r2SCAN gives Si (110) covered by ScSb an areal energy density of the interface of 1.13 J/m2. r2SCAN predicts that amorphous Ga₀.₈Ti₀.₂O₁.₆ on GaN (remark: a learned potential made the glass) has a mass density of the insulator of 4.641 g/cc and an optical dielectric constant of the insulator of 3.670.